Computed values

interstitial C at the asymmetric 35.4° grain boundary (1 -4 1)/(-11 -4 5) (Σ27) in fcc Ir, site ranked 105 of 148 from the most stable by a learned potential, 1.06 solute atoms per nm² / r2SCAN + Landauer transport (remark: this method missed its lab check on pure metals' clean boundaries) / specific resistance added to the clean boundary's: 0.061 fΩ m² / specific resistance: 0.683 fΩ m² / mean electron reflection probability (incident from the (1 -4 1) grain): 58.6 % / mean electron reflection probability (incident from the (-11 -4 5) grain): 57.7 % / Landauer conductance per area: 0.8516 ×10¹⁵ S/m²
nickel at a Σ3 (110) twist grain boundary in body-centered cubic molybdenum, taking the place of molybdenum atoms, 1.19 solute atoms per square nanometre / PBEsol + Landauer transport (remark: the same calculation in r2SCAN missed its lab check on pure metals' clean boundaries; may not be converged) / specific resistance added to the clean boundary's: 0.041 fΩ m² / specific resistance: 0.783 fΩ m² / mean electron reflection probability: 48.4 % / Landauer conductance per area: 0.6180 ×10¹⁵ S/m²
Ti at the [1-10]-tilt Σ3 (111) symmetric grain boundary in bcc W, taking the place of tungsten atoms, 5.75 solute atoms per square nanometre / r2SCAN + Landauer transport (remark: this method missed its lab check on pure metals' clean boundaries; the solute hardly binds there; the solute's site lies off the boundary plane; the functionals differ widely on the added resistance; may not be converged) / specific resistance added to the clean boundary's: 0.13 fΩ m² / specific resistance: 1.60 fΩ m² / mean electron reflection probability: 57.5 % / Landauer conductance per area: 0.3590 ×10¹⁵ S/m²
Σ9 (221)[1-10] symmetric tilt grain boundary in fluorite CoSi$_{2}$ with Mn at the Co site, GB solute coverage = 0.79 atoms nm⁻² / LDA + Landauer transport (remark: the same calculation in r2SCAN missed its lab check on pure metals' clean boundaries; a lower, rearranged form isn't counted; what a magnetic solute adds depends strongly on the functional; the functionals differ on the solute's moment; may not be converged; its magnetic state is unsure) / specific resistance added to the clean boundary's: -0.2 fΩ m² / specific resistance: 1.67 fΩ m² / mean electron reflection probability: 57.9 % / Landauer conductance per area: 0.3461 ×10¹⁵ S/m²
C at the Σ3 (111)[1-10] symmetric tilt grain boundary (coherent twin) in fcc Rh, interstitial, 5.33 solute atoms per nm² / r2SCAN + Landauer transport (remark: this method missed its lab check on pure metals' clean boundaries; the solute hardly binds there; the solute's site lies off the boundary plane; may not be converged) / specific resistance added to the clean boundary's: 0.16 fΩ m² / specific resistance: 0.234 fΩ m² / mean electron reflection probability: 34.1 % / Landauer conductance per area: 1.459 ×10¹⁵ S/m²
Ni at the Σ5 (210)[001] symmetric tilt grain boundary in fcc Al, interstitial, 2.8 solute atoms per nm² / LAK + Landauer transport (remark: the same calculation in r2SCAN missed its lab check on pure metals' clean boundaries; may not be converged) / specific resistance added to the clean boundary's: 0.043 fΩ m² / specific resistance: 0.492 fΩ m² / mean electron reflection probability: 40.5 % / Landauer conductance per area: 0.8233 ×10¹⁵ S/m²
NiAl (CsCl-type) Σ7(321)[-111] STGB with Mn substituted for Ni, GB solute coverage = 1.09 atoms nm⁻² / r2SCAN + Landauer transport (remark: this method missed its lab check on pure metals' clean boundaries; what a magnetic solute adds depends strongly on the functional; may not be converged) / specific resistance added to the clean boundary's: 0.060 fΩ m² / specific resistance: 0.799 fΩ m² / mean electron reflection probability: 45.5 % / Landauer conductance per area: 0.5690 ×10¹⁵ S/m²